At the B3LYP-D4/C-PCM with 12 explicit outer waters level, [WO2(HPO4)(H2PO4)(OH)(H2O)]2− in water (octahedral, singlet, ligand bound by 2 phosphoryl O, protonated at phosphoryl O ×3; ligand, in any protonation state: phosphate) shows a mean bond length from W to the ligand's phosphoryl O of 2.046 Å, a mean bond length from W to oxo of 1.751 Å, a mean bond length from W to hydroxide of 1.934 Å, a mean bond length from W to water of 2.305 Å, a number of hydrogen bonds donated to the outer waters of 4 and a number of hydrogen bonds accepted from the outer waters of 11.

According to B3LYP-D4/C-PCM with 12 explicit outer waters, aqueous [WO2(HPO4)(OH)(H2O)2]⁻ (octahedral, singlet, ligand bound by 1 phosphoryl O, protonated at phosphoryl O; ligand, in any protonation state: phosphate) has a mean bond length from W to the ligand's phosphoryl O of 1.980 Å, a mean bond length from W to oxo of 1.750 Å, a mean bond length from W to hydroxide of 1.901 Å, a mean bond length from W to water of 2.269 Å, a number of hydrogen bonds donated to the outer waters of 4 and a number of hydrogen bonds accepted from the outer waters of 8.